| crystal | space group | system | method | remark | result |
|---|---|---|---|---|---|
| MoNbS2Se2 | No. 187 | In incorporated on the Mo sublattice, 1 in 4 | r²SCAN+D3(BJ) | doubtful: the cells may differ in a second way, such as a distortion that only some of them made, so their differences needn't come from the stated change | near-Fermi-level density of states (DOS, window half-width ≈ 0.4 eV) 0.633 states/eV per atom |
| La4Co3PdGe4N4 | I-42m | - | r2SCAN | - | near-Fermi-level density of states (DOS, window half-width ≈ 0.4 eV) 0.386 states/eV per atom; E_mix (ref. LaPdGeN and LaCoGeN, both P4/nmm) 0.424 meV per atom |
| Nb2TaC3 | No. 12 | neutral Nb vacancy (site 3 of 3), 36-atom cell | PBEsol | - | near-Fermi-level density of states (DOS, window half-width ≈ 0.4 eV) 0.301 states/eV per atom |
| VNb2O6 | No. 136 | neutral O vacancy (site 2 of 2), 36-atom cell | HSE06 | not the ground state | near-Fermi-level density of states (DOS, window half-width ≈ 0.4 eV) 0.068 states/eV per atom; spin polarisation of the electronic states near the Fermi level 51.96 %; net μ_spin per cell 8 μB; largest local spin magnetic moment μ_spin 2.062 μB |
| Co4RuSi5 | No. 123 | Cu incorporated on the Co sublattice (next to 5 Co, 1 Ru and 8 Si), 1 in 16 | PBEsol | - | near-Fermi-level density of states (DOS, window half-width ≈ 0.4 eV) 0.627 states/eV per atom; spin polarisation of the electronic states near the Fermi level -6.13 %; largest local spin magnetic moment μ_spin 0.491 μB |
| Co7Hf4Ge6 | No. 229 | Sn incorporated on the Co sublattice (6-fold site), 1 in 14 | HSE06 | - | near-Fermi-level density of states (DOS, window half-width ≈ 0.4 eV) 0.458 states/eV per atom |
| L11 PtCu | R-3m | Mg substituting for Cu, 1 in 16 | rev-vdW-DF2 | - | near-Fermi-level density of states (DOS, window half-width ≈ 0.4 eV) 0.522 states/eV per atom |
| L12 Ir3Ti | No. 221 | In incorporated on the Ir sublattice, 1 in 24 | HSE06 | - | near-Fermi-level density of states (DOS, window half-width ≈ 0.4 eV) 0.439 states/eV per atom |
| VTi2ZrN4 | No. 166 | - | r2SCAN | - | near-Fermi-level density of states (DOS, window half-width ≈ 0.4 eV) 0.496 states/eV per atom |
| Hf3TiV2Ta4C10 | Pm | - | HSE06 | - | near-Fermi-level density of states (DOS, window half-width ≈ 0.4 eV) 0.236 states/eV per atom; E_mix (ref. Ti2VTa2C5 and Hf2VTa2C5, both R3m) 5.746 meV per atom |
| Ir3RhAl6 | P3m1 | neutral Al vacancy (site 3 of 6), 30-atom cell | LDA | - | near-Fermi-level density of states (DOS, window half-width ≈ 0.4 eV) 0.425 states/eV per atom |
| Sn8PdNi | No. 21 | - | PBEsol | - | near-Fermi-level density of states (DOS, window half-width ≈ 0.4 eV) 0.404 states/eV per atom; E_mix (ref. PdSn4 and NiSn4, both Ccce) -0.376 meV per atom |